Calculations on an Al3PdCo2(110) slab (space group P4/mmm, No. 123) (5.9 Å thick film) with HSE12s (remark: doubtful) yield a work function of 4.7 eV.
With PBEsol+SOC, we obtain for a FeYbGe(010) slab (space group C2/m, No. 12) (4.1 Å thick film) a work function of 3.6 eV.
Calculations on a film, in (100) orientation, of RuCaP (around 12 Å in thickness, indices relative to the ordered structure's axes, outermost Ca exchanged for La) with HSE06 yield a work function of 2.7 eV.
With PBEsol, we obtain for a Co8V(110) slab (space group I4/mmm, No. 139) (10.4 Å thick film) (remark: doubtful) a work function of 4.7 eV.
Calculations on a 2D sheet of TaGeTe4 with r2SCAN yield a work function of 4.5 eV.
Calculations on an InAg8Au2(100) slab (space group C2/m, No. 12) (14.2 Å thick film) with r2SCAN yield a work function of 4.5 eV.
With LDA, we obtain for an Al3CuFe2(110) slab (space group P4/mmm, No. 123) (6.1 Å thick film) a work function of 5.0 eV.
With r2SCAN, we obtain for a NbZrHf2N3(11-20) slab (space group R3m, No. 160) (6.3 Å thick film) a work function of 3.4 eV.
Calculations on the (001) surface of MoAl2 (space group Cmcm) (7.3 Å film) with r2SCAN+D3(BJ) yield a work function of 4.3 eV.
With BLYP, we obtain for a WTiB2(010) slab (space group Pmc2_1, No. 26) (9.0 Å thick film) a work function of 4.2 eV.
With PBEsol, we obtain for a (001) film of CaGaAl2 (about 11 Å thick (on the ordered crystal's own axes), with Mg for the outermost Al) a work function of 3.3 eV.
With HSE06, we obtain for a La4BBrCl4(100) slab (space group C2/m, No. 12) (8.6 Å thick film) a work function of 2.7 eV.